DFT results

A surface Al atom (bonded to 3 N, and to C of the adsorbate; 0.1 Å above the adsorbate-free surface's top heavy atom) beside reacted AlEt3 (split into C4H10Al (on Al and N) and C2H5 (on Al)) on bare AlN(10-10) (coverage 1.08 per nm²) was studied in PBEsol ΔSCF on r2SCAN+rVV10 geometries (remark: its lab check passed, but had no case like this; other products may be lower), where its Al 2p3/2 BE shift from the substrate signal equals -0.03 eV.

Within PBEsol ΔSCF on r2SCAN+rVV10 geometries, a surface Al atom (bonded to 3 O, and to P of the adsorbate; 0.2 Å above the adsorbate-free surface's top heavy atom) beside intact adsorbed PCl3 on bare (0001) surface of α-Al2O3 (coverage 0.73 × 10¹⁴ cm⁻²) (remark: its lab check passed, but had no case like this; at best metastable, as a reacted form is lower) is found to have an Al 2p3/2 BE shift from the substrate signal of -0.15 eV.

A surface Al atom (bonded to 6 Ru and 4 Al, and to 2 C of the adsorbate; 0.2 Å below the adsorbate-free surface's top heavy atom) beside intact adsorbed (benzene)(1,3-cyclohexadiene)ruthenium on bare RuAl(110) (coverage 1.00 per nm²) was studied in r2SCAN ΔSCF on r2SCAN+rVV10 geometries (remark: its lab check passed, but had no case like this; partly dissociated, with a bond stretched by over 18%; at best metastable, as a reacted form is lower), where its Al 2p3/2 BE shift from the substrate signal equals 0.43 eV, its initial-state contribution to the Al 2p3/2 core-level shift relative to the substrate peak equals 0.47 eV and its ΔBE_final(Al 2p3/2) vs. substrate peak equals -0.04 eV.

Within RPBE ΔSCF on r2SCAN+rVV10 geometries, an Al atom (in C2H6Al; bonded to 2 C, and to 2 O of the surface) of the adsorbed product of the step O-H* + AlMe3 → O-AlMe2* + CH4 on TiN(111) with a complete O monolayer at the would-be N positions and 1/3 ML of H bound to O (coverage 1.08 × 10¹⁴ cm⁻²) (remark: not checked against measurements; an idealized termination; the product may have lower forms) is found to have a core-level Al 2p3/2 binding-energy shift (relative to Al bonded to 3 C in gaseous AlMe3, after adding the adsorbate-free surface's work function) of -2.29 eV.